Computed values

| Crystal | Symmetry | System | Functional | Remark | Result |
|---|---|---|---|---|---|
| SrTa2O6 | C2/m | - | r2SCAN | - | formation energy -3.27 eV per atom |
| AgAl$_{3}$Co$_{2}$ | P4/mmm | (110) surface plane, 6.0 Å film | r2SCAN | - | workfunction 4.76 eV |
| Ag$_{6}$Au$_{8}$Pt | R-3 | neutral Pt on the Au site (next to 5 Ag, 7 Au and 1 Pt), 30-atom cell, from the pure elements | LDA | doubtful: it includes the strain energy of another functional's geometry | formation energy E$_{f}$ 0.34 eV |
| Ga$_{6}$LaPt$_{4}$ | P-6m2 | Cu at the Pt position (8-fold site), 1 in 12 | r2SCAN | - | energy of substitution 1.49 eV |
| AsB$_{4}$PSb$_{2}$ | I-42m | neutral As on the P site, 40-atom cell | HSE06 | - | average outward displacement of the defect's nearest neighbors 0.088 Å; largest host-atom relaxation distance 0.088 Å |
| Al$_{4}$Mo | Cm | Bi at the Al position (site 4 of 7), 1 in 24 | r2SCAN | - | energy of substitution 1.44 eV |
| SSe$_{3}$Ti$_{5}$ | Cm | - | TM | - | mean density of states in a window of roughly ±0.4 eV centred on E$_{F}$ 0.759 states/eV per atom |
| CaFeGe$_{2}$Ir | I-4m2 | - | HSE06 | - | mean density of states in a window of roughly ±0.4 eV centred on E$_{F}$ 0.308 states/eV per atom; spin polarisation in the vicinity of the Fermi level 21.52 %; maximum local spin moment 3.247 μ_B |
| In2Si2O7 | C2/m | S substituting for O (site 3 of 3), 1 in 28 | HSE06 | - | calculated largest E$_{g}$ near the Fermi energy 3.708 eV; calculated E$_{gap}$ (HOMO-LUMO) 3.708 eV |
| As$_{2}$BiSb | Pm | neutral Sb on the Bi site, 32-atom cell | optB86b-vdW | - | mean density of states in a window of roughly ±0.4 eV centred on E$_{F}$ 0.167 states/eV per atom |
| As$_{2}$CsKZn$_{2}$ | P-3m1 | - | HSE06 | - | atomic volume 29.0 Å³ per atom |
| Pt$_{2}$Sc$_{3}$ | - | slab model of the (10-10) surface, about 12 Å thick, with Ag for the outermost Pt | PBEsol | - | mean density of states in a window of roughly ±0.2 eV centred on E$_{F}$ 0.943 states/eV per atom |